DFT results

Zn2SnHfO6 (R3) | r²SCAN (remark: doubtful) | directional harmonic mean hole mass ⟨1/mh*⟩⁻¹ 3.793 mₑ
K2SrPbSn2O7 (P3) | WC | directional harmonic mean hole mass ⟨1/mh*⟩⁻¹ 4.767 mₑ
CuAlTe2 (I-42d), -0.75% uniaxial strain along [001] | PBEsol+D3 | directional harmonic mean hole mass ⟨1/mh*⟩⁻¹ 0.251 mₑ
BaSe2S (P-421m) | r²SCAN | directional harmonic mean hole mass ⟨1/mh*⟩⁻¹ 0.968 mₑ
C22H12Se2 (P1) | LDA | directional harmonic mean hole mass ⟨1/mh*⟩⁻¹ 1.538 mₑ
Cs2HAuBr6 (I4/mmm), keeping the Cs2HAuI6 lattice | r²SCAN (remark: doubtful) | directional harmonic mean hole mass ⟨1/mh*⟩⁻¹ 2.744 mₑ
Tl2NbO3F (I4mm) | vdW-DF2 | directional harmonic mean hole mass ⟨1/mh*⟩⁻¹ 1.863 mₑ
C4Cl3CoO4Pb (R3) | r2SCAN+D3(BJ) (remark: doubtful) | directional harmonic mean hole mass ⟨1/mh*⟩⁻¹ 7.137 mₑ